Calculated properties

At the PBEsol level, an O-for-N substitution (next to 1 Al, 2 Ga and 1 In) in InGa₅Al₂N₈ [C222] (1 out of 16) shows a calculated width of the largest electronic gap close to EF of 1.512 eV and a calculated energy of the lowest unoccupied state relative to the highest occupied state of 0.000 eV.
According to HSE06, a neutral Ag-on-Na antisite (site 2 of 2) in Na₂AgSbBr₆ [R3] (supercell of 40 atoms) has a calculated width of the largest electronic gap close to EF of 2.744 eV and a calculated energy of the lowest unoccupied state relative to the highest occupied state of 2.744 eV.